Calculated properties

- amorphous HfO2 with 6.7 OH/nm², reaction [C4H9S]* + HfCpCl3 → Cl* + [C4H9S]Hf(C5H5)Cl2 (HfCpCl3 = trichloro(cyclopentadienyl)hafnium) at a full inhibitor layer of butanethiol (bound by BuSH + OH* → C4H9S* + H2O; 3.3 per nm²), less one molecule per cell,, surface cell area 1.19 nm², p = 10 Pa: transition-state theory on rev-vdW-DF2//r2SCAN+rVV10 (remark: not checked against measurements; an unconfirmed saddle; one patch of a glass that a learned potential made; with estimated vibrations) lg(r_net / s⁻¹) per site, competing pathways excluded, T = 150 °C -4.1, lg(r_net / s⁻¹) per site, competing pathways excluded, T = 250 °C -2.7, lg(r_net / s⁻¹) per site, competing pathways excluded, T = 350 °C -2.7
- (2×2)-O/Ru(0001) with 1/4 ML of O at hcp sites, reaction [C6H6N]* + MoCl5 → Cl* + [C6H6N]MoCl4* at a full inhibitor layer of aniline (bound by aniline → C6H6N* + ½ H2; 4.0 per nm²), surface cell area 1.76 nm², p = 10 Pa: transition-state theory on r2SCAN+rVV10 (remark: not checked against measurements; an unconfirmed saddle; each molecule is taken to wait as the bound ion; the adsorbed precursor is ionized, so this holds only at about one per cell; the product can fall back, so it assumes a further step that takes 1 s; with estimated vibrations) lg(r_net / s⁻¹) per site, competing pathways excluded, T = 250 °C -10.3, lg(r_net / s⁻¹) per site, competing pathways excluded, T = 400 °C -6.7, lg(r_net / s⁻¹) per site, competing pathways excluded, T = 550 °C -6.8
- bare TiN(100), reaction [C6H6N]* + GaCl3 → Cl* + [C6H6N]GaCl2 at a full inhibitor layer of aniline (bound by aniline → C6H6N* + ½ H2; 4.5 per nm²), 1.78 nm² cell, gas at 10 Pa: transition-state theory on rev-vdW-DF2//r2SCAN+rVV10 (remark: not checked against measurements; an unconfirmed saddle; its electronic state is in doubt; with estimated vibrations) lg(r_net / s⁻¹) per site, competing pathways excluded, T = 150 °C -11.2, lg(r_net / s⁻¹) per site, competing pathways excluded, T = 250 °C -9.1, lg(r_net / s⁻¹) per site, competing pathways excluded, T = 350 °C -7.7
- bare W(110), reaction MoCp2H2 → C10H11Mo* + H* (by C-H scission; MoCp2H2 = bis(cyclopentadienyl)dihydridomolybdenum) at a full inhibitor layer of aniline (bound by aniline → C6H6N* + ½ H2; 2.7 per nm²), 1.48 nm² cell, gas at 10 Pa: transition-state theory on rev-vdW-DF2//r2SCAN+rVV10 (remark: not checked against measurements; an unconfirmed saddle; assumes that the H is carried off; the inhibitors move aside, over an unknown barrier; with estimated vibrations) lg(r_net / s⁻¹) per site, competing pathways excluded, T = 150 °C -6.5, lg(r_net / s⁻¹) per site, competing pathways excluded, T = 250 °C -5.5, lg(r_net / s⁻¹) per site, competing pathways excluded, T = 350 °C -4.7
- bare Cu(111), reaction [C8H17S]* + Ru(tmm)(CO)3 → [C8H17S]Ru(tmm)(CO)2* + CO (Ru(tmm)(CO)3 = tricarbonyl(trimethylenemethane)ruthenium) at a full inhibitor layer of 1-octanethiol (bound by OctSH → C8H17S* + ½ H2; 6.1 per nm²), 1.48 nm² cell, gas at 10 Pa: transition-state theory on rev-vdW-DF2//r2SCAN+rVV10 (remark: not checked against measurements; from a constrained structure, not a true saddle; the final products' energy is unknown; with estimated vibrations) lg(r_net / s⁻¹) per site, competing pathways excluded, T = 150 °C -111.4, lg(r_net / s⁻¹) per site, competing pathways excluded, T = 250 °C -90.3, lg(r_net / s⁻¹) per site, competing pathways excluded, T = 350 °C -76.0
- methylated amorphous SiO2 (a model of SiOCH), with 2.8 Si-CH3 and 1.4 OH per nm², carrying the product of O-H* + Mo(cht)(CO)3 → O-Mo(CO)3(cht·H)*, reaction Mo(CO)3(cht·H)* + H2 → MoH(CO)3(cht·H)* + H* (with that H on an atom that held the fragment), surface cell area 1.45 nm², p = 10 Pa: transition-state theory on optB88-vdW//r2SCAN+rVV10 (remark: not checked against measurements; a by-product's leaving isn't counted; a higher saddle may lie on the way; a product has no bond to the surface, and might desorb; one patch of a glass that a learned potential made; other bonds change too; the precursor's own reaction is doubtful; the product can fall back, so it assumes a further step that takes 1 s; the slab may have a lower form; with estimated vibrations) lg(r_net / s⁻¹) per site, competing pathways excluded, T = 150 °C -16.3, lg(r_net / s⁻¹) per site, competing pathways excluded, T = 250 °C -15.5, lg(r_net / s⁻¹) per site, competing pathways excluded, T = 350 °C -14.9, lg(r_net / s⁻¹) per site, competing pathways excluded, T = 450 °C -14.5